DFT results

| compound | space group | system | method | theoretical band gap [eV] |
|---|---|---|---|---|
| (100)-oriented VPd2 surface | Immm, no. 71 | film thickness 9.4 Å | DFT-HSE06 | 0.00 |